{"formula": "ReMoO₆", "sg": "Cmmm", "case": "+1.5% biaxial strain in the (100) plane", "xc": "GGA-PBE", "remark": "doubtful", "N(E) within ~0.4 eV of EF [states/eV per atom]": 0.228, "strain-induced change in total energy [meV per atom]": 9.226}
{"formula": "LiMg2Mn3O8", "sg": "R3m", "case": "-1.2% biaxial strain in the (0001) plane", "xc": "GGA-PBEsol", "N(E) within ~0.4 eV of EF [states/eV per atom]": 0.204, "highest spin moment of any atom [μB]": 2.481, "strain-induced change in total energy [meV per atom]": 3.164, "mean in-plane stress σ∥ (positive = tensile) [GPa]": -4.044}